crystal  symmetry  case  functional  remark  result
Ni₂ZrTiO₆  R3, no. 146  -  optB88-vdW  doubtful: it includes the strain energy of another functional's geometry  energy of formation -2.45 eV/atom
Sr₂AlNbO₆  Fm3̄m, no. 225  biaxial ε∥ = +1%, (111) plane  GGA-PBEsol  without LO-TO splitting  top optical phonon 821 cm-1
Ti₂Mo₂Rh  I4/mmm, no. 139  -  r²SCAN  -  phonon-limited resistivity at 300 K 13.0 μΩ cm
ordered Mg₀.₅Zn₀.₅Sc  P4mm, no. 99  -  r2SCAN+SOC  -  density of states within about 0.2 eV of the Fermi level 0.983 states/eV per atom; mean Fermi velocity 3.121 10⁵ m/s
LiCo₂GaO₄  I4̄2m, no. 121  -  HSE  not the ground state  calculated band gap 2.73 eV
InGa2Al3Sb6  P3m1  at 3 GPa  GGA-PBEsol  -  calculated band gap 0.22 eV
Ba4AsBr5  Immm  -  mTASK  -  calculated band gap 3.28 eV
SrTi₂Ir₃  P4/mmm, no. 123  at the lattice parameters of LaTi₂Ir₃  HSE  -  density of states within about 0.2 eV of the Fermi level 0.475 states/eV per atom